Computed values

- reaction CoCp2* → Co(cyclo[CCHCHCHCH])(Cp)* + H* on Co/Si-terminated CoSi(100) precovered with 20.5 Co per nm², cell cross-section 1.56 nm^2: optB88-vdW//rev-vdW-DF2 (remark: the same calculation in rev-vdW-DF2 missed its lab check on clean surfaces' barriers; it may split as it lands) ETS − EIS, with the adsorbed reactant as initial state 0.61 eV
- Ta (Im-3m), Ge at a substitutional site: r²SCAN + defect scattering theory residual resistivity per atomic percent in the dilute limit 5.87 μΩ cm per at.%
- P21/c-phase ZrO2 doped with silicon (6.25% of cations) and containing uncompensated oxygen vacancies (1.56% of oxygen sites), zero stress, one Zr30Si2O63 special quasirandom structure (SQS): HSE06 (remark: not checked against measurements) short lattice constant of the pseudocubic cell 5.130 angstrom, intermediate edge length of the pseudocubic cell 5.172 angstrom, longest pseudocubic lattice parameter 5.356 angstrom
- amorphous In-Ga-Zn-O (In:Ga:Zn = 4:2:3), In atom (bonded to 6 O; 3.79 Å from the defect) at an O vacancy (charge 0; the missing O was bonded to 1 In, 1 Ga and 1 Zn; nearest metals Ga at 1.5 Å, Zn at 1.6 Å, In at 2.1 Å, In at 3.2 Å and In at 3.4 Å): r2SCAN (remark: not checked against measurements; a learned potential made the glass; with the core hole its sign may differ) In 1s binding energy shift in the initial-state approximation, relative to the In mean in the pristine film -0.04 eV, initial-state In 1s core-level binding energy shift relative to the same atom in the defect-free structure -0.01 eV
- CHC on O-precovered Ru(0001) (11.8 O/nm²), cell cross-section 1.02 nm^2: rev-vdW-DF2 net atoms-in-molecules (AIM) charge of the adsorbate -0.41 e, adsorption-induced work function change -0.44 eV, top harmonic vibrational frequency of the adsorbed species 3165 1/cm
- the gas-phase dissociative ionization e⁻ + InHI2 → InHI + I⁺ + 2 e⁻: ωB97M-V//ωB97X-D3(BJ) (remark: not checked against measurements) thermodynamic threshold energy at 0 K 13.07 eV
- amorphous InGaZnO4 (cooled at 270 K/ps), Zn atom (bonded to 5 O; to 4 O without the defect; 3.81 Å from the defect) at interstitial H (charge -1; as H on metal; nearest metals Ga at 1.6 Å, Ga at 2.2 Å, In at 2.2 Å, Ga at 2.8 Å and Zn at 3.0 Å): r2SCAN (remark: not checked against measurements; a learned potential made the glass; usually not the lowest form at this charge; without the cell's charged background, about 0.2 eV higher per unit of positive charge; with the core hole its sign may differ) Zn 1s binding energy shift in the initial-state approximation, relative to the Zn mean in the pristine film 0.14 eV, initial-state Zn 1s core-level binding energy shift relative to the same atom in the defect-free structure -0.09 eV
- H adsorbed on clean Si(100)-p(2×2) with tilted dimers, 13.5 atoms/nm², reaction H(g) → H(surface), 1.18 nm^2 surface supercell: rev-vdW-DF2//r²SCAN+rVV10 (remark: r2SCAN+rVV10 missed its lab check on metals; a rebuilt layer, which a real surface needn't reach) average ΔE of reaction over the coverage range from zero to the present coverage -2.91 eV
- amorphous In-Ga-Zn-O (In:Ga:Zn = 2:1:2), O atom (bonded to 1 In and 3 Zn; 3.20 Å from the defect) at interstitial H (charge +1; as a hydroxyl; nearest metals Ga at 2.4 Å, In at 2.4 Å, In at 2.7 Å, Zn at 2.8 Å and Zn at 3.0 Å): LAK on r²SCAN geometries (remark: such values missed their lab check; a learned potential made the glass) ¹⁷O QCC (C_Q) -2.43 MHz
- bare molybdenum(110), reaction SiMe3Cl → SiMe3* + Cl* (SiMe3Cl = chlorotrimethylsilane), simulation cell cross-section 1.12 nm²: rev-vdW-DF2//r²SCAN+rVV10 (remark: not checked against measurements) ΔE, separated reactants → adsorbed products, annealed surface -2.35 eV
- clean monoclinic HfO2(-111) surface, one impact of a neutral 75 eV Ar atom, incident along the normal, aimed at a point 0.1 Å from the highest Hf atom, on a line that passes 1.69 Å from O at the top and 0.10 Å from Hf 0.9 Å below the top, slab at 0 K, depths below the host's highest atom, negative above it: r²SCAN molecular dynamics (remark: the pseudopotentials make the closest collision's repulsion too high; one trajectory, not a mean) PE gain (t = 0.7 fs) -0.02 eV, PE gain (t = 4.1 fs) -0.03 eV, PE gain (t = 7.5 fs) 0.06 eV, PE gain (t = 10.9 fs) 0.99 eV, PE gain (t = 14.4 fs) 8.75 eV, PE gain (t = 19.3 fs) 62.11 eV
- Se adatom on a freestanding InSe monolayer: dielectric-dependent range-separated hybrid r²SCAN (remark: the defect holds the carrier little better than the perfect sheet does; the same atoms are lower as another defect; such values missed their lab check) E(+/2+) - E_VBM -0.25 eV, E_CBM - E(+/2+) 3.43 eV, (+2/+1) charge transition level relative to the vacuum level -7.19 eV